formula	symmetry	case	theory	remark	result
InP(110) surface carrying 2.0 adsorbed oxygen atoms per nm², with no adsorbates beforehand	-	removal of one surface atom as InO(g), periodic surface cell, 1.47 nm² in area	r2SCAN+rVV10	not checked against measurements; a rebuilt layer, which a real surface needn't reach; an upper bound	ΔE_removal at the most favorable site found, with any ligands drawn from the surface 7.66 eV
InGaZnO4	P2/m	Os on Ga's site, Ga and Zn ordered in rows, charge 0, spin 3/2, about Cs symmetry, nucleus: Os with 5 O at 1.95 to 2.22 Å, part of the defect and with the most spin	DD-PBE0 on HSE06 geometries	-	Voronoi spin population of the atom 2.203 electrons
wurtzite-phase Al0.67Sc0.33N(0001) layer between two molybdenum (110) contacts held at the same potential	-	8 cation planes thick, ordered alloy with zigzag chains of the rarer cation, bcc Mo strained to fit the film, single domain, with 1/3 O added for each outermost cation at its top interface, at the bottom electrode	RPBE on r2SCAN+rVV10 geometries	the same calculation in r2SCAN+rVV10 missed its lab check; an interface reacted; includes any change in the interface's bonding	n-type Schottky barrier for P away from the electrode relative to P toward it -0.41 eV
reaction Ni(dmap)2(g) + 2/3 Si3H8(g) → NiSi2(s) + Hdmap(g) + CH3N(CH3)CH2C(CH3)O(g) + 8/3 H2(g)	-	Hdmap: 1-dimethylamino-2-propanol, dmap: 1-dimethylamino-2-propoxide	rev-vdW-DF2	this method missed its lab check, putting depositions too far uphill	reaction energy from total electronic energies -1.43 eV; thermodynamic driving force as ΔG of reaction at 200 °C, each gas at 1 bar -3.66 eV; thermodynamic driving force as ΔG of reaction at 300 °C, each gas at 1 bar -4.08 eV; thermodynamic driving force as ΔG of reaction at 400 °C, each gas at 1 bar -4.51 eV
α-cristobalite SiO2(101) with 4.9 single silanols per nm²	-	band of the torsion of OH bonded to Si (mixed with the bend of OH bonded to Hf; one mode per cell) at the reacting site after the step O-HfI3* + H2O → O-HfI2(OH)* + HI (earlier: HfI4 binds at O-H and loses I as HI), 1.6 nm² cell	rev-vdW-DF2	such values missed their lab check in r2SCAN+rVV10; the product may have lower forms; less sure, as it couples to atoms that were held	harmonic vibrational frequency 733 cm⁻¹
diffusion of the pair of substitutional Co and a vacancy on Al sites in bulk CsCl-type RhAl	-	-	DFT-PBEsol	not checked against measurements	migration barrier Em 2.74 eV
β-Ga2O3	C2/m	Ir on Ga's site, octahedral Ga site, neutral, averaged over directions	r2SCAN + T-matrix and Boltzmann transport	this method missed its lab check	lattice thermal conductivity (LTC) with 1 × 10^17 defects/cm^3 at T = 300 K 18.7 W m⁻¹ K⁻¹; lattice thermal conductivity κL (300 K, 1e18 defects/cm³) 18.7 W m⁻¹ K⁻¹; κph (T = 300 K, n_def = 1 × 10¹⁹ cm⁻³) 18.5 W m⁻¹ K⁻¹; kph (300 K, defect conc. 1e20 cm⁻³) 16.7 W m⁻¹ K⁻¹; κ_lat(300 K) at a defect concentration of 1×10²¹ cm⁻³ 10.3 W m⁻¹ K⁻¹
Ti2CN	I41/amd, #141	Bi dopant on a Ti site, alloy with an ordered atomic arrangement	DFT-r2SCAN	not checked against measurements	solution energy of Bi relative to bulk Bi and bulk Ti 9.65 eV
acid dissociation [Co(C5H7O2)(H2O)4]²⁺ ⇌ [Co(C5H7O2)(OH)(H2O)3]⁺ + H⁺ in water	-	ligand, in any protonation state: acetylacetonate	ωB97M-V/SMD//B3LYP-D4 with 12 explicit outer waters plus a DLPNO-CCSD(T) correction found without them	the same calculation in ωB97M-V/SMD missed its lab check; the method's mean absolute error on like measurements is 1.9 log units	negative base-10 logarithm of the acid dissociation constant at 25 °C 5.4
monolayer H-MoTe2 on a polar monolayer of CuGaP2Se6	-	√3×√3 on 1×1 cells, rotated by 30°, the polar layer strained to fit, the polar layer's dipole towards H-MoTe2, which lies on its side with the Cu	optB86b-vdW	not checked against measurements; the polarity is only the starting one, as the polar layer doesn't keep both	absolute VBM position (referenced to the vacuum above) -4.997 eV; CBM vs. vacuum (top surface) -4.343 eV
zircon-type ZrSiO4	-	Be dopant on a Si site	r2SCAN with HSE06 band edges + a polaron self-interaction correction	a charge may not be stable; such peaks were too low in GaN	PL peak position for radiative electron capture by the -1 charge state 3.33 eV
lone Au adatom on 1.5% biaxially compressed Rh(111)	-	-	DFT-PBEsol	the same calculation in r2SCAN+rVV10 missed its lab check on metal adatoms	adsorption energy relative to the free atom (negative = bound) -3.321 eV
CH2 adsorbed on Ni-terminated δ-Ni2Si(100) (axes b < a < c) precovered with 7.6 CH3 per nm²	-	1.05 nm² cell	rev-vdW-DF2	this method missed its lab check on clean surfaces; the search may have missed a lower arrangement of the layer	formation energy (reference species: CH4(g), H2(g)) 1.88 eV; change in E_ads with respect to the pristine surface (positive = less strongly bound) 0.86 eV
anatase TiO2 with 1 Nd for Ti and 1 F for O in 16 formula units	-	lowest arrangement found, stress-free, space group P1, the ideal anatase cell's axes a ≤ b	DFT-PBEsol	the same calculation in r2SCAN+rVV10 missed its lab check; the cell is polar, so this may be a frozen ferroelectric's response	wavenumber of the soft transverse optical phonon polarised along a 246 cm⁻¹; polar soft-mode frequency ωSM along b 233 cm⁻¹; soft-mode frequency (E ∥ c) 266 cm⁻¹; Δε_soft/ε_ion along a 0.53; proportion of the ionic dielectric response along b arising from the soft phonon 0.32; c-axis soft-mode contribution normalized to the c-axis ionic dielectric constant 0.15
zinc-blende ZnS	F-43m, #216	defect pair of a Cl dopant on a S site and a S monovacancy, charge +1, atom: Zn with 2 S at 2.47 Å, 1 Cl at 2.85 Å and 2 Zn at 2.85 Å, 1.5 Å from the defect	r2SCAN ΔSCF	such values missed their lab check, which had only other elements	Zn 2p core-level binding energy shift from the defect-free crystal 0.67 eV; initial-state contribution to the Zn 2p core-level shift relative to the perfect crystal 0.73 eV; final-state contribution to the Zn 2p core-level shift relative to the perfect crystal -0.06 eV
a-In–Ga–Zn–O with cation ratio In:Ga:Zn = 1:1:2	-	Zn atom (bonded to 4 O; 3.55 Å from the defect) at an O vacancy with one H 4.3 Å away (charge -1; as H on metal; the missing O was bonded to 2 In and 2 Zn; the metals nearest to the vacant site are In at 1.7 Å, Zn at 1.9 Å, Zn at 2.0 Å, Zn at 2.6 Å and Zn at 3.3 Å)	LAK on r2SCAN geometries	such values missed their lab check; a learned potential made the glass; it may ionize in a larger cell; metals trap two of the electrons, and in HSE06 such forms are almost never as stable as charge +1; includes a lasting rearrangement of the glass	zinc-67 quadrupolar coupling C_Q 12.8 MHz
tetragonal SrTiO3	I4/mcm	Na on Sr's site next to Sc on Ti's site, charge -1, spin 1/2, about C1 symmetry, nucleus: O with 2 Ti at 1.90 to 2.08 Å and 2 Sr at 2.64 to 2.67 Å, 2.6 Å from the atom with the most spin	DFT-HSE06	this charge is never the stable one; some of the distortion may be the host's own	p-projected spin magnetization within the atom's PAW sphere 0.099 electrons
a-In–Ga–Zn–O with cation ratio In:Ga:Zn = 3:1:1	-	O atom (bonded to 3 In and 1 Zn; 2.78 Å from the defect) at an O vacancy (charge 0; the missing O was bonded to 1 In and 2 Ga; nearest metals In at 1.4 Å, Ga at 1.8 Å, Ga at 2.3 Å, In at 3.5 Å and In at 3.5 Å)	HSE06 on r2SCAN geometries	such values missed their lab check; a learned potential made the glass; it may ionize in a larger cell	¹⁷O NMR quadrupolar coupling parameter C_Q 3.54 MHz
a-In–Ga–Zn–O with cation ratio In:Ga:Zn = 2:3:1	-	O atom (bonded to 1 In and 3 Ga; 3.94 Å from the defect) at interstitial H (charge -1; as a hydroxyl; nearest metals Ga at 2.3 Å, In at 2.7 Å, In at 2.8 Å, In at 3.1 Å and Ga at 3.2 Å)	LAK on r2SCAN geometries	such values missed their lab check; a learned potential made the glass; it may ionize in a larger cell; metals trap two of the electrons, and in HSE06 such forms are almost never as stable as charge +1	¹⁷O NMR quadrupolar coupling parameter C_Q 2.77 MHz
formation of the neutral aqueous complex [CuI2(H2O)3] from [CuI(H2O)4]⁺ and I⁻ with release of H2O	-	-	ωB97M-V/SMD//B3LYP-D4 with no outer waters	this method missed its lab check; the method's mean absolute error on like measurements is 9.3 log units	log stability constant (log₁₀ K) at 25 °C 5.1; standard Gibbs energy of reaction (ΔrG°) at 25 °C -28.9 kJ/mol
H-terminated 3C-SiC(001)-(2×1)	-	reaction SiH4(g) + H* → SiH3* + H2(g) (exchange with a surface group; the molecule's Si atom gives one of its own H atoms to the leaving group, and takes the surface's) at a surface Si atom, slab model with a 1.52 nm² lateral cell	HSE06-D3(BJ)//r2SCAN+rVV10	not checked against measurements	adsorption energy prior to reaction, negative for binding -0.25 eV; reaction energy ΔE, separated reactants → separated products -0.04 eV; energy of the adsorbed products relative to the separated reactants, before desorption -0.06 eV; desorption energy E_des (gaseous product) 0.02 eV
amorphous InGaO_x (In/Ga = 1/2)	-	Ga atom (bonded to 4 O at 1.85 to 1.88 Å), undefected host, quenched structure no. 5	HSE06 on r2SCAN geometries	such values missed their lab check; a learned potential made the glass	⁷¹Ga NMR quadrupolar coupling parameter C_Q -12.4 MHz
elementary step CH3CH2CH2CH3* → CH3CH2CH2CH2* + H* on the Al/Cu-terminated η2-CuAl(001) surface, with cell axes ordered b < c < a	-	-	RPBE//rev-vdW-DF2	not checked against measurements	reaction energy for separately adsorbed reactants and products 0.09 eV
tetragonal BaTiO3	P4mm	Pt on Ba's site	DD-RSH-CAM	the perfect host is probably unstable at 0 K	nearest-neighbour distance dNN of Pt (neighbour: O), charge 0 2.02 Å; displacement of Pt from the lattice site in charge state 0 1.60 Å